Simulation summary

- Zr$_3$SnTe$_8$ (P6$_3$mc), neutral Zr self-interstitial, 24-atom simulation cell: r2SCAN average DOS within approximately ±0.4 eV of the Fermi level 0.343 states/eV per atom
- La$_5$Pt$_2$Sn (Fmmm): r2SCAN+rVV10 average DOS within approximately ±0.4 eV of the Fermi level 0.928 states/eV per atom
- CaLaPt$_4$In$_2$ (P$\bar{6}$m2), substitutional Ag impurity at the Pt site (next to 3 Ca, 3 In, 1 La and 4 Pt), 1 out of 16: HSE06 (remark: doubtful) energy of substitution 1.07 eV
- Mg2TeO5 (C2/c), neutral Te vacancy, 48-atom cell: TM (remark: doubtful) theoretical max. energy gap near E$_F$ 1.311 eV
- Nb$_2$Pt (I4/mcm): r2SCAN lattice parameter a 6.391 Å, c-axis lattice parameter 5.205 Å, density 11.90 g/cc, average nearest-neighbor distance ⟨d$_{NN}$⟩ 2.702 Å, minimum interatomic distance 2.602 Å
- Li$_5$Y$_3$ (Amm2): HSE06 (remark: doubtful) volume per atom 25.5 Å3/atom
- Cs2TaF2Br4 (C2/m), neutral Ta interstitial, 36-atom cell: r2SCAN+SOC average DOS within approximately ±0.4 eV of the Fermi level 0.287 states/eV per atom
- TaMo (C2/m), (100)-oriented surface, 11.9 Å slab: r2SCAN+SOC (remark: doubtful) average DOS within approximately ±0.2 eV of the Fermi level 0.705 states/eV per atom